Computed values

crystal & symmetry & functional & remark & energy relative to the composition-weighted average of MgCdZn$_{2}$Se$_{4}$ and MgCdZn$_{2}$S$_{4}$ in their Cm forms [meV per atom] \\
\hline
monoclinic MgCdZn$_{2}$Se$_{3}$S & Cm & PBE0 & doubtful: it includes the strain energy of another functional's geometry & -5.255 \\